Q: What does PBEsol give for the (010) face of CoNiGeSi (space group Pmn2_1) (10.5 Å thick film)?
A: The density of states within about 0.2 eV of the Fermi level is 0.771 states/eV per atom.

Q: What does LDA give for the (111) face of Pd (space group Fm-3m) (9.0 Å thick film)?
A: The density of states within about 0.2 eV of the Fermi level is 2.183 states/eV per atom.

Q: What does PBE give for a two-dimensional (2D) nanosheet of NbSSe (space group P6_3mc) (2 monolayers)?
A: The density of states within about 0.2 eV of the Fermi level is 0.877 states/eV per atom.

Task: estimate the PBE result for a slab cut parallel to the (001) plane of HfTa2Si6 (approximately 13 Å in thickness, {0001}-oriented in the parent hexagonal frame, tin in place of the outermost silicon) (remark: doubtful).
Answer: density of states within about 0.2 eV of the Fermi level 0.451 states/eV per atom

Task: estimate the LDA (VWN) result for a slab cut parallel to the (001) plane of Fe (~9 Å thick, outermost Fe replaced by Cu).
Answer: density of states within about 0.2 eV of the Fermi level 0.956 states/eV per atom, spin polarisation near the Fermi level -44.64 % and largest spin moment on one atom 2.437 μB

Q: What does r2SCAN+rVV10 give for the (100) surface of TiAl (space group P4/nmm) (5.6 Å film)?
A: The density of states within about 0.2 eV of the Fermi level is 0.712 states/eV per atom.

Task: estimate the PBEsol result for δ′-NbN (space group P6_3/mmc).
Answer: density of states within about 0.2 eV of the Fermi level 0.205 states/eV per atom and mean Fermi velocity 4.605 10⁵ m/s

Q: What does PBE give for the (11-20) face of omega-phase Ti (11.3 Å thick film)?
A: The density of states within about 0.2 eV of the Fermi level is 1.414 states/eV per atom.

Q: What does r²SCAN give for the (100) face of RhNiAs (space group P4/nmm) (8.9 Å thick film)?
A: The density of states within about 0.2 eV of the Fermi level is 0.508 states/eV per atom.

Q: What does PBEsol give for YbSi (space group Cmcm) (remark: doubtful: two programs disagree under PBEsol)?
A: The density of states within about 0.2 eV of the Fermi level is 0.409 states/eV per atom and the mean Fermi velocity is 3.784 10⁵ m/s.

Q: What does MS2 give for the (110) surface of IrRh (space group Pmmm) (6.7 Å film)?
A: The density of states within about 0.2 eV of the Fermi level is 1.412 states/eV per atom.

Q: What does PBEsol give for the (11-20) face of TaNbC2 (space group P-6m2) (3.7 Å thick film)?
A: The density of states within about 0.2 eV of the Fermi level is 0.318 states/eV per atom.

Task: estimate the optB88-vdW result for a two-dimensional (2D) nanosheet of 3R-NbS2 (space group R3m) (1L nanosheet).
Answer: density of states within about 0.2 eV of the Fermi level 0.962 states/eV per atom

Q: What does PBE give for the (010) face of NbW2SiGe5 (space group Cm) (7.0 Å thick film)?
A: The density of states within about 0.2 eV of the Fermi level is 0.722 states/eV per atom.

Q: What does PBE give for CaCu2Si2 (space group I4/mmm)?
A: The density of states within about 0.2 eV of the Fermi level is 0.308 states/eV per atom.

Q: What does LDA give for the (101) surface of Ca3Cu2O4Cl2 (space group I4/mmm) (11.4 Å film)?
A: The density of states within about 0.2 eV of the Fermi level is 0.228 states/eV per atom.

Task: estimate the PBE+D3 result for Li2AgCd (space group F-43m).
Answer: density of states within about 0.2 eV of the Fermi level 0.358 states/eV per atom and mean Fermi velocity 9.435 10⁵ m/s

Task: estimate the PBEsol+D3(BJ) result for the (110) face of Li3Mg2 (space group C2/m) (9.1 Å thick film) (remark: doubtful).
Answer: density of states within about 0.2 eV of the Fermi level 0.551 states/eV per atom

Q: What does r²SCAN give for the (010) face of MnP-type CrP (space group Pnma) (4.5 Å thick film) (remark: doubtful)?
A: The density of states within about 0.2 eV of the Fermi level is 0.807 states/eV per atom.

Task: estimate the PBEsol result for In3AsSb2 (space group P3m1) (remark: doubtful).
Answer: density of states within about 0.2 eV of the Fermi level 0.041 states/eV per atom

Q: What does PBEsol give for the (11-20) face of TaWC (space group P3m1) (7.7 Å thick film)?
A: The density of states within about 0.2 eV of the Fermi level is 0.718 states/eV per atom.

Q: What does PBEsol give for the (100) surface of Pt2GeSi (space group Pmn21) (3.7 Å film)?
A: The density of states within about 0.2 eV of the Fermi level is 0.523 states/eV per atom.

Q: What does PBE give for the (11-20) surface of IrPd2NiSi2 (space group P3m1) (4.0 Å film)?
A: The density of states within about 0.2 eV of the Fermi level is 0.734 states/eV per atom.

Q: What does r²SCAN give for the (11-20) surface of PtAu (space group P-6m2) (5.6 Å film) (remark: doubtful)?
A: The density of states within about 0.2 eV of the Fermi level is 0.815 states/eV per atom.